Simulation summary

* orthorhombic K2CdGeSe4 (100) in Pca2_1, #29: r2SCAN+rVV10 surface energy 0.44 J/m²
* monoclinic Ag2In4Se7 in C2, #5: r²SCAN total magnetic moment per atom 0.00 μB/atom
* monoclinic PbSc3Te6 in C2/m, #12, spin-orbit: if heavy: the Boltzmann equation for a metal (r2SCAN, scaled by Ziman's formula, with PBEsol's spin-orbit correction) phonon-limited resistivity at 77 K from the Ziman formula (r2SCAN, including any spin-orbit correction) 13.07 μΩ cm
* orthorhombic AgC4N3 in Ima2, #46: r2SCAN+rVV10 absolute Raman efficiency of the dominant line in the 1800–2800 cm⁻¹ window 729.3 10⁻⁹ per cm and steradian
* monoclinic Ba16GeO17 in P2_1/m, #11: HSE06 calculated Eg^dir 1.45 eV, calculated fundamental gap including spin–orbit effects 1.45 eV
* hexagonal InPbBi in P6_3mc, #186: r2SCAN+rVV10 E_f 0.02 eV atom⁻¹
* Pb2Ta2O7 in Cmc21: r²SCAN shear elastic modulus 59 GPa, Young's modulus of elasticity 148 GPa
* tetragonal Ag3Zn3In (107) in I4mm, #107: r²SCAN surface energy 0.77 J/m²
* monoclinic In14O15 (102) in Cm, #8: r²SCAN surface energy 0.72 J/m²
* pyrochlore La2Hf2O7 in Fd-3m, #227: r²SCAN LTC in the direction of easiest heat flow at room temperature from the phonon Boltzmann equation at the r2SCAN level 2.75 W/(m K)
* NaBaTiTaO6 in R3m: r²SCAN high-frequency dielectric constant ε∞ (r2SCAN) 5.17
* monoclinic ZnSc8Ti9N18 in C2/m, #12: r²SCAN visible light transmittance of a film 10 nm thick 68 %, reflectivity at 633 nm 13 %, reflectivity difference ΔR between polarisations at λ = 633 nm 11 points, mean imaginary relative permittivity ε″ due to interband transitions in the 800–2500 nm range 5.6, spectrally averaged (700–1350 nm) volume-normalised absorption of a small nanosphere in water 22.9 μm² per μm³, spectrally averaged (400–700 nm) volume-normalised absorption of a small nanosphere in water 15.0 μm² per μm³
* orthorhombic In2SnTe3 in Immm, #71: r²SCAN E_f -0.34 eV atom⁻¹
* tetragonal Bi4O4TeCl2 in I4/mmm, #139: r²SCAN density ρ 8.46 g/cc, decomposition energy (negative if stable) 16 meV atom⁻¹, cohesive energy Ec 3.51 eV atom⁻¹
* Tl2CaTe2 in R-3m: rev-vdW-DF2 mean atomic volume 34.7 A^3/atom
* ScZr3Os4 in Im-3m, spin-orbit: if heavy: the Boltzmann equation for a metal (on r2SCAN's electron-phonon coupling, with PBEsol's spin-orbit correction) phonon-limited electrical resistivity at room temperature (r2SCAN, including any spin-orbit correction) 3.20 μΩ cm, r2SCAN electron-phonon resistivity at room temperature in the lowest-resistivity direction, including any SOC correction 3.20 μΩ cm, resistivity anisotropy ρ_max/ρ_min (r2SCAN, with any spin-orbit correction) 1.00, r2SCAN electron mean free path at room temperature, including any spin-orbit correction 56.7 nm, electron transport relaxation time τtr at room temperature (Drude model, r2SCAN, incl. any SOC correction) 58.4 fs, ρ(300 K) for 8 nm × 8 nm wire (r2SCAN, SOC-corrected where applicable) 24.2 μΩ cm